## B2 cobalt aluminide (#221)
DFT-PBEsol results
formation energy: -0.62 eV/atom
measured: formation enthalpy = -26.4 kcal/mol, or -0.572 eV/atom (CsCl type)

## half-Heusler hafnium nickel tin (#216)
RPBE results
shear modulus (isotropic average): 73.6 GPa
polycrystalline Young's modulus E: 183 GPa
isotropic Poisson ratio ν: 0.243
C11: 224 GPa
C12: 65.8 GPa
C13: 65.8 GPa
measured: shear modulus = 65.9 GPa (half-Heusler, isotropic polycrystal, printed as c44, RUS), Young's modulus = 161.1 GPa (half-Heusler, polycrystal, hot-pressed, RUS), Poisson's ratio = 0.223 (half-Heusler, polycrystal, hot-pressed)

## B2 RuGa
rev-vdW-DF2 results
spin magnetic moment of Ru: 0.00 Bohr magnetons

## θ-Fe4Al13 (C2/m)
optB86b-vdW results
spin magnetic moment of Fe: 0.00 Bohr magnetons